Compound; Symmetry; Case; Method; Remark; Result; lab value
Na3AsTe3; P2_13; -; r²SCAN+rVV10, with faces that a learned potential relaxed and DFT didn't; -; E_form of a 5 nm particle from MLFF-relaxed slabs not re-relaxed in DFT -0.644 eV per atom; -
ZnTi3N4; R3m; neutral Zn vacancy, Zn-rich; r2SCAN meta-GGA; -; E_f 0.37 eV; -
Ru4ZnGa2Sn; P4/mmm; (1 1 1) slab; r²SCAN+rVV10; -; workfunction 4.43 eV; -
Zr2Fe3Ni; R-3m; (20-25) slab; r2SCAN meta-GGA; -; workfunction 3.82 eV; -
MgInAsTe; R3m; -; r2SCAN meta-GGA; -; magnetic moment 0.00 μ_B/atom; -
VWC2; P63/mmc; -; r2SCAN meta-GGA; -; "maximum local magnetic moment 0.38 μB; volume magnetization μ0M 0.02 T; absolute spin polarisation at the Fermi level 42 %"; -
MgNiTi3O8; R-3m; -; r²SCAN+U; -; "G-modulus 70 GPa; elastic modulus (E) 174 GPa"; -
Ge2Ir4O3; P-1; no spin; r2SCAN meta-GGA; -; mean atomic volume 14.4 Å3/atom; -
Be2GaAlSbAsTe2; P2_1; -; r²SCAN+rVV10; -; mean atomic volume 24.0 Å3/atom; -
thortveitite-type Y2Si2O7; -; -; HSE06 hybrid DFT; -; "calculated minimum direct energy gap 6.62 eV; crystal density 4.01 g/cm^3; energy above the convex hull of competing phases -21 meV/atom"; density = 4.05 g/cm³ (keiviite, monoclinic, thortveitite group)
V3TcO6; R3; -; r²SCAN+U; -; bulk modulus B0 207 GPa; -
Ca7MnHf6N14; R-3; -; r2SCAN meta-GGA; -; formation energy per atom -1.66 eV per atom; -
AsS3; R32; -; G0W0 with spin-orbit coupling; -; calculated bandgap 3.73 eV; -
Pt10Au3Zn3; P4/mmm; -; r2SCAN meta-GGA; -; magnetic moment 0.00 μ_B/atom; -
NiW4S8; P21/m; -; r2SCAN meta-GGA; -; E_form of the lowest-energy stoichiometric antisite pair 5.20 eV; -
CsHf2Sb2N; P4/mmm; -; r2SCAN meta-GGA; -; magnetic moment 0.00 μ_B/atom; -
CuScS2; P3m1; H at an interstitial site (H_i); the study of a defect (r²SCAN+rVV10, against HSE06's band edges); -; "formation energy of the defect with the Fermi level at mid-gap, under growth conditions that favour it 1.91 eV; E_f(H_i⁺, EF = E_VBM) 0.98 eV"; -
Fe2Ag3B; P-3m1; -; r2SCAN meta-GGA; the magnetic order is undecided; magnetic moment 0.74 μ_B/atom; -
Na6Ca4(O2)(SO4)6; P1; -; r2SCAN meta-GGA; -; magnetic moment 0.00 μ_B/atom; -
Co2ZnGa4Ge; P42/m; -; rev-vdW-DF2; -; "maximum local magnetic moment 0.75 μB; volume magnetization μ0M 0.00 T; absolute spin polarisation at the Fermi level 0.00 %; magnetic energy difference ΔE = E_other − EFM (lowest-energy other order) -11 meV per magnetic atom"; -
Na4Hf3Ti9N16; Pm; (12-3) surface; r2SCAN meta-GGA; -; surface energy 1.17 J/m^2; -
MoGaAl; I41md; -; HSE06 hybrid DFT; -; "crystal density 7.15 g/cm^3; energy above the convex hull of competing phases -4 meV/atom"; -
V2O5; P1; -; HSE06 hybrid DFT; -; calculated bandgap 2.67 eV; V2O5 (phase not stated): optical gap = 2.2 eV (undoped)
Cr2MoO6; P321; -; r²SCAN+U; -; "G-modulus 111 GPa; elastic modulus (E) 282 GPa"; -